Within rev-vdW-DF2, CH<sub>3</sub>CH(CH<sub>3</sub>)OH* → CH<sub>3</sub>C(CH<sub>3</sub>)OH* + H* on EtCp-precovered Rh(111) (1.9 EtCp/nm²) (1.57 nm² cell) (remark: this method missed its lab check on clean surfaces' barriers; it binds differently on the clean surface; the clean surface's cell may differ in width) is found to have an energy of the transition state less that on the clean surface, both relative to the gas of 0.15 eV.

A Si atom (in Cl2Si; bonded to 2 Cl, and to C and Si of the surface) of reacted SiCl2 (turned into CH3Cl2Si (with CH3 from the slab, on Si)) on trimethylsilylated α-cristobalite SiO<sub>2</sub>(101) (2.4 OSiMe3/nm², 2.4 OH/nm²) (coverage 0.61 per nm²) was studied in r²SCAN on r²SCAN+rVV10 geometries (remark: one of several forms of this termination; other products may be lower), where its Bader charge of Si (ground state) equals 1.87 e, its Bader charge of Si (with the core hole, counting its charge) equals 1.16 e and its adsorbate's gain of Bader electrons with the core hole (which overstates the charge transfer) equals 1.03.

A Zn atom (bonded to 4 O; 3.24 Å from the defect) at interstitial H (charge +1; as a hydroxyl; nearest metals Zn at 2.4 Å, Zn at 2.6 Å, Zn at 3.1 Å, Ga at 3.1 Å and Zn at 3.1 Å) in amorphous Ga-Zn oxide (Ga:Zn = 1:5) was studied in r²SCAN (remark: not checked against measurements; a learned potential made the glass; without the cell's charged background, about 0.2 eV higher per unit of positive charge; with the core hole its sign may differ), where its initial-state Zn 1s binding-energy shift (relative to its element's mean in the defect-free film) equals -0.28 eV and its initial-state Zn 1s binding-energy shift (relative to the same atom without the defect) equals 0.12 eV.

the aqueous cleavage of the Si-Br bond of Si(SiH3)3-Br (a cluster model of silicon after a halogen's etch) by OH⁻ (3 further explicit waters, etchant at 1 mol/L, direct path with no adduct) was studied in ωB97M-V/SMD//B3LYP-D4 (remark: this method missed its lab check; the change with temperature is unreliable; rough, as its top isn't a saddle), where its Gibbs energy barrier at 80 °C (largest rise from the reactants or any minimum reached first) equals 40.3 kJ/mol and its log10 of the Eyring rate per bond in s⁻¹ (80 °C, 1 mol/L of etchant) equals 6.9.

Within r²SCAN, I trapped at a vacancy of Ir in IrO2 (P42/mnm) (remark: not checked against measurements; the small cell strains the interstitial, raising its energy) is found to have a log10 of the vacancies per host atom needed to trap half of the I (100 °C) of -115.2, a log10 of the vacancies per host atom needed to trap half of the I (400 °C) of -63.9 and a log10 of the vacancies per host atom needed to trap half of the I (800 °C) of -40.1.

Within r²SCAN+rVV10, a surface Zr atom (bonded to 6 O, and to O of the adsorbate; 1.1 Å below the adsorbate-free surface's top heavy atom) beside the adsorbed product of the step O-HfCl3* + H2O → O-HfCl2(OH)* + HCl (earlier: HfCl4 binds at O-H and loses Cl as HCl) on hydroxylated m-ZrO<sub>2</sub>(001) at a bridging OH coverage of 7.5 nm⁻² (coverage 0.93 per nm²) (remark: the product may have lower forms) is found to have a shortest bond length Zr-O of 2.08 Å, a longest bond length Zr-O of 2.28 Å and a bond length Zr-O (to the adsorbate) of 2.22 Å.

Within HSE, N-for-O substitution with extra H near the interface of a-SiO<sub>2</sub> capping a-InGaZnO<sub>4</sub> (model 2) (1.5 Å into the amorphous InGaZnO4 from interface 1) (remark: one site in one model; includes a wider rearrangement of the stack; a lower state of another sort isn't counted; an unsure charge correction; the passivant doesn't stay bonded at the defect; a nearby site is lower; its depth differs with its charge; not checked against measurements) is found to have a binding energy (positive if bound) relative to interstitial H 5.0 Å into the amorphous InGaZnO4 (Fermi level at the VBM of amorphous InGaZnO4) of -0.15 eV and a binding energy (positive if bound) relative to interstitial H 5.0 Å into the amorphous InGaZnO4 (Fermi level at mid-gap of amorphous InGaZnO4) of -0.15 eV.

An N atom (bonded to 2 H and C, and to Ru of the surface) of intact adsorbed (3-aminopropyl)triethoxysilane on Ru(0001), with a quarter layer of O in hcp hollows (2×2) (coverage 0.57 per nm²) was studied in RPBE ΔSCF on r²SCAN+rVV10 geometries (remark: its lab check passed, but had no case like this), where its core-level N 1s binding energy (from the Fermi level, calibrated to one measured line) equals 399.72 eV.

The reaction Al* + 3 F* + 2 CF3COOH(g) → Al vacancy + AlF(CF3COO)2(g) + 2 HF(g) at a top Al atom (originally bonded to 5 F) on (01-12) surface of α-AlF<sub>3</sub> at its pentacoordinate site (1.92 nm² cell) was studied in rev-vdW-DF2//r²SCAN+rVV10 (remark: r2SCAN+rVV10 missed its lab check on which materials etch), where its overall reaction energy per atom removed equals 4.80 eV.

the reaction NiCp(NO)* → Ni(cyclo[CCHCHCHCH])(NO)* + H* on Ni-terminated δ-Ni2Si(100) (axes b < a < c) was studied in harmonic transition-state theory on optB88-vdW//rev-vdW-DF2 (remark: the same calculation in rev-vdW-DF2 missed its lab check on barriers; an adsorbate's ring lies on the surface, and has nearly left its metal), where its log10 of the forward rate constant in s⁻¹ (200 °C) equals 2.6, its log10 of the forward rate constant in s⁻¹ (300 °C) equals 4.5, its log10 of the forward rate constant in s⁻¹ (400 °C) equals 5.9 and its log10 of the backward rate constant in s⁻¹ (300 °C, per site at unit coverages) equals 10.3.

The band of the C-C stretch of CH bonded to two C (mixed with the bend of CH bonded to two C; the 2nd highest in wavenumber of 3 such; one mode per cell) at the reacting site after the step O-H* + SiPh(OMe)3 → O-SiPh(OMe)2* + MeOH on surface-hydroxylated α-Al<sub>2</sub>O<sub>3</sub>(0001) with bridge-bonded OH at an areal density of 15.3 nm⁻² (1.4 nm² cell) was studied in rev-vdW-DF2 (remark: the product may have lower forms), where its mean length of the stretching bonds equals 1.405 Å.

gaseous Ga(acac) (name: (acetylacetonato)gallium) was studied in binary-encounter-Bethe (BEB) theory on G0W0 levels//ωB97X-D3(BJ) (remark: not checked against measurements), where its electron energy at the peak of the ionization cross section equals 79 eV.

Within B2GP-PLYP-D3(BJ)//ωB97X-D3(BJ), the gas-phase dissociative ionization e⁻ + MnCp(CO)2(N2) → Mn(CO)2(N2)⁺ + Cp + 2 e⁻ (remark: this method's mean absolute error is over its lab check's limit) is found to have a thermochemical threshold energy at 0 K of 11.75 eV.

Within DFT-LDA, a bilayer of GaSe-type Ga2SSe (Se-Ga-Ga-S from the bottom) on HfS2 midway between AbC AbbA and AbC BccB stacking (sites lettered from the bottom, anions in capitals, strained to a common lattice) (remark: not checked against measurements) is found to have an energy relative to AbC AbbA stacking of 21.12 meV per unit cell, an interlayer spacing between the facing atomic planes of 3.092 Å and an electrostatic potential step (vacuum above minus below) of -113.1 mV.

Within r²SCAN, Ag_Ti in a-Ti<sub>47</sub>N<sub>33</sub>O<sub>20</sub> (mean over sites) (remark: not checked against measurements; a learned potential made the glass; some hops don't start from their lowest state; some hops differ from the host atom's; only 2 sites gave a value; sites were chosen for an easy hop of the host's atom) is found to have a binding energy to a neighbouring Ti vacancy (positive if they attract) of -0.25 eV.

An O atom (bonded to 2 Hf at 2.01 to 2.02 Å and 1 Ti at 2.11 Å; 2.9 Å from the defect's centre; 2.1 Å into the monoclinic HfO2(001) from the electrode's outer plane) at interstitial B (0.6 Å outside the electrode's outer plane) in a stack of m-HfO<sub>2</sub>(001) between two Ti<sub>3</sub>AlC(001) contacts was studied in PBEsol ΔSCF on r²SCAN geometries (remark: atoms' shifts narrowly missed their lab check; one small model of the interface; the stack's own moments are left out; the oxide's binding energies are probably too high), where its core-level O 1s binding energy (from the Fermi level, calibrated to one measured line) equals 530.80 eV.

Within HSE, interstitial H near the interface of Al2O3 on cation-terminated In0.5Ga0.5As(001) (7.3 Å into the In0.5Ga0.5As from interface 1, the upper cation-terminated (001) face of In0.5Ga0.5As against Al2O3, bonded to 1 As at charge +1, bonded to 1 Ga at charge -1) (remark: one site in one model; one charge is only metastable; this method missed its lab check; includes rebonding) is found to have a vertical level above valence band of In0.5Ga0.5As (charge 0 to +1) of 0.69 eV, a relaxation energy after the vertical transition (charge 0 to +1) of 0.39 eV and a mass-weighted displacement ΔQ between the charge states (+1/0) of 3.3 amu^½ Å.

The reaction Hf-O + HBr → Hf-Br + H-O of one molecule with one Hf-O bond in amorphous HfSiO4 (at one 1.99 Å bond picked for a low transition state, with the attacked Hf bonded to 5 O, and the leaving O to 1 Si and 1 Hf at an angle of 109° to the bond, at the transition state) was studied in r²SCAN+rVV10 (remark: a learned potential made the glass; the attacked bond doesn't fully break), where its Bader charge of the attacked Hf equals 2.59 e, its Bader charge of the leaving O equals -1.45 e, its Bader charge of the molecule's Br equals -0.41 e and its Bader charge of the transferred H equals 0.39 e.

A surface Ti atom (bonded to 5 O, and to O of the adsorbate; 0.8 Å below the adsorbate-free surface's top heavy atom) beside intact adsorbed O3 on clean (101)-oriented anatase-type TiO<sub>2</sub> surface (coverage 0.86 per nm²) was studied in r²SCAN ΔSCF on r²SCAN+rVV10 geometries (remark: less sure for a transition metal in a compound), where its core-level Ti 2p3/2 binding-energy shift (relative to the substrate's own line) equals -0.04 eV, its initial-state part of the Ti 2p3/2 shift (relative to the substrate's own line) equals -0.25 eV and its final-state (screening) part of the Ti 2p3/2 shift (relative to the substrate's own line) equals 0.21 eV.

Co(EtCp)2 adsorbed on Si-terminated CoSi2(111) precovered with 8.1 H per nm² (1.49 nm² cell) was studied in rev-vdW-DF2 (remark: this method missed its lab check on clean surfaces; the layer has a lower arrangement that the search missed), where its adsorption energy (negative if bound) equals -1.47 eV.

Within r²SCAN on HSE06 geometries, Mg on Ga's site next to Mn on Ga's site in wurtzite GaN (P63mc) (charge 0, spin 3/2, about Cs symmetry, nucleus: Ga with 4 N at 1.90 to 2.01 Å, 3.23 Å from the atom with the most spin, mean of 2 alike) is found to have a quadrupole coupling eQVzz/h of ⁶⁹Ga of 17.8 MHz and a net spin on the atom (in its Voronoi cell) of 0.012 electrons.

A metal with a share of the trapped electrons at an O vacancy (charge 0) in amorphous 2:3:1 indium-gallium-zinc oxide was studied in LAK on r²SCAN geometries (remark: such values missed their lab check, which had only other elements; a learned potential made the glass; some sites may ionize in a larger cell; some sites include a lasting rearrangement of the glass), where its size of the quadrupole coupling C_Q of ¹¹⁵In (mean over the 5 sites where it's bonded to 5 O) equals 211 MHz.

One impact of a neutral 8 eV He atom on bare W(100) slab (incident along the normal, on a line that passes 1.29 Å from W at the top and 1.64 Å from W at the top, slab at 0 K, depths below the host's highest atom, negative above it) was studied in r²SCAN molecular dynamics (remark: one trajectory, not a mean), where its depth of the projectile (at 0.7 fs) equals -3.27 Å, its depth of the projectile (at 4 fs) equals -2.62 Å, its depth of the projectile (at 7.4 fs) equals -1.97 Å, its depth of the projectile (at 10.9 fs) equals -1.33 Å, its depth of the projectile (at 14.9 fs) equals -0.70 Å and its depth of the projectile (at 20.6 fs) equals -0.25 Å.

Within r²SCAN, an In atom (bonded to 6 O; 3.91 Å from the defect) at an O vacancy (charge +2; the missing O was bonded to 2 In and 2 Zn; nearest metals In at 2.4 Å, In at 2.4 Å, Zn at 2.6 Å, Zn at 3.4 Å and Zn at 3.5 Å) in amorphous 2:1:3 indium-gallium-zinc oxide (remark: not checked against measurements; a learned potential made the glass; without the cell's charged background, about 0.2 eV higher per unit of positive charge; with the core hole its sign may differ) is found to have an initial-state In 1s binding-energy shift (relative to its element's mean in the defect-free film) of -0.07 eV and an initial-state In 1s binding-energy shift (relative to the same atom without the defect) of 0.02 eV.